crystal & system & method & remark & quadrupole coupling C_Q of ¹¹⁵In [MHz] \\
\hline
InGaZnO4 in the amorphous state & In atom (bonded to 5 O; 3.91 Å from the defect) at an O vacancy (charge 0; the missing O was bonded to 1 In, 2 Ga and 1 Zn; nearest metals Ga at 1.5 Å, Ga at 1.7 Å, Zn at 2.2 Å, In at 2.4 Å and Ga at 3.5 Å) & HSE06 on r2SCAN geometries & such values missed their lab check, which had only other elements; a learned potential made the glass & 96 \\